Computed values

## monoclinic SnSi2N4 (space group Cc), neutral tin vacancy, simulation box of 28 atoms
PBEsol+SOC results
calculated largest gap near EF: 1.286 eV
calculated HOMO-LUMO energy gap ΔEHL: 0.035 eV

## monoclinic Sb6S4Te5 (space group C2/m), two-dimensional (2D) nanosheet, 1L
HISS+SOC results
calculated VBM–CBM gap: 0.96 eV

## monoclinic HgPdTl2Cl6 (space group C2/m), indium-on-thallium substitution, 1/6 substitution
r2SCAN meta-GGA results
ΔE_sub: 0.55 eV

## tetragonal CrW2TiN2(110) surface (space group P4mm), slab thickness = 6.3 Å
r2SCAN meta-GGA results
surface energy σ: 2.35 J/m^2

## hexagonal Ti4SiC2S(11-20) surface (space group P-6m2), slab thickness = 7.7 Å
HSEsol results
calculated VBM–CBM gap: 0.00 eV

## hexagonal Al6NiCo3W6 (space group P-6)
r2SCAN meta-GGA results
near-Fermi-level density of states (DOS, window half-width ≈ 0.4 eV): 0.702 states/eV per atom
ΔH_mix relative to W3Co2Al3 (P-62m) and W3Ni2Al3 (P-62m): -0.406 meV per atom

## orthorhombic CuAuBa2 (space group Amm2)
vdW-DF3-opt2 results
near-Fermi-level density of states (DOS, window half-width ≈ 0.4 eV): 0.719 states/eV per atom

## monoclinic ReMoS3Se (space group Cm), two-dimensional (2D) nanosheet, 1L
r2SCAN+SOC results
remark: doubtful
work function φ: 4.29 eV

## chalcopyrite GaCuS2 (space group I-42d), rhenium-on-gallium substitution, 1/8 substitution
TPSSh results
calculated largest gap near EF: 1.059 eV
calculated HOMO-LUMO energy gap ΔEHL: 1.059 eV
experiment: undoped GaCuS2 (chalcopyrite, I-42d): band gap = 2.43 eV (direct)

## Tl2InTiCl6 (space group R-3), Pt substituting for Ti, 1 in 4
r2SCAN meta-GGA results
length of lattice vector a: 7.703 Å
lattice constant c: 17.08 Å
mean dopant–neighbour distance over the 6 closest atoms: 2.462 Å
relative change in mean atomic volume: -0.520 %

## orthorhombic SnAg2Pd3 (space group Cmmm)
DFT (PBEsol) results
E_form: -0.31 eV/atom

## Co2NiCu2 (space group R-3m), (10-11) surface, 4.3 Å film
r2SCAN meta-GGA results
surface energy σ: 2.21 J/m^2

## CaLaIrCu (space group Amm2)
r2SCAN meta-GGA results
near-Fermi-level density of states (DOS, window half-width ≈ 0.2 eV): 0.536 states/eV per atom
average vF: 4.211 10⁵ m/s

## triclinic RbSbS2 (space group P-1), arsenic-on-sulfur substitution (site 3 of 4), 1/16 substitution
DD-RSH-CAM results
calculated HOMO-LUMO energy gap ΔEHL: 1.638 eV
total spin moment per cell: 1 Bohr magnetons
largest on-site spin moment: 0.469 Bohr magnetons

## trigonal Y3AsS2(11-20) surface (space group P-3m1), slab thickness = 9.8 Å
HSE06 hybrid DFT results
remark: doubtful: it includes the strain energy of another functional's geometry
surface energy σ: 1.20 J/m^2

## orthorhombic LuSBr (space group Pmmn), selenium-on-sulfur substitution, 1/8 substitution
rev-vdW-DF2 results
remark: doubtful: it includes the strain energy of another functional's geometry
ΔE_sub: 0.79 eV

## orthorhombic K2RbI3(100) surface (space group Immm), slab thickness = 10.0 Å
r2SCAN meta-GGA results
electron affinity χ: 1.42 eV

## cubic FeRbCs2F6 (space group Fm-3m), cobalt-on-iron substitution, 1/4 substitution
r2SCAN meta-GGA results
remark: doubtful: the run may have ended in a false, metastable or unconverged electronic or spin state
total spin moment per cell: 15 Bohr magnetons

## trigonal NbTaN2 (space group P-3m1), neutral niobium vacancy, simulation box of 36 atoms
vdW-DF3-opt1 results
near-Fermi-level density of states (DOS, window half-width ≈ 0.4 eV): 0.337 states/eV per atom

## monoclinic Sb4S3Te3 (space group P2/m)
rVV10 results
remark: without LO-TO splitting
ω_max(Γ): 228 cm⁻¹

## Hg3S2Se (space group P3m1)
DFT (PBEsol) results
elastic constant C44: 12.88 GPa
polycrystalline Poisson's ratio ν (Hill average): 0.379
speed of sound (longitudinal, polycrystalline): 3.139 km/s
speed of sound (shear waves, polycrystal): 1.384 km/s
θD from the mean sound velocity: 156.0 K

## tetragonal NbRbCs2OF5(100) surface (space group I4mm), slab thickness = 13.3 Å
r2SCAN meta-GGA results
average nearest-neighbor distance: 2.271 Å
film thickness measured between the outermost atomic centers: 12.25 Å
closest atom–atom distance: 1.781 Å

## cubic CuMoTi2(110) surface (space group Fm-3m), slab thickness = 6.5 Å
r2SCAN meta-GGA results
work function φ: 4.34 eV

## monoclinic CrMgP2O7 (space group C2), arsenic-on-phosphorus substitution, with 25% arsenic
PBEsol+DMFT results
largest screened d-shell local moment in the paramagnetic phase: 3.926 Bohr magnetons
largest equal-time local magnetic moment of any d shell: 3.965 Bohr magnetons